Ba1 Cr1 O5 Sr2 (I4/mcm) | r²SCAN+U | elastic modulus c11: 148 GPa | elastic modulus c12: 41.3 GPa | elastic modulus c13: 61.6 GPa | elastic modulus c33: 162 GPa | elastic modulus c44: 61.2 GPa | elastic modulus c66: 42.2 GPa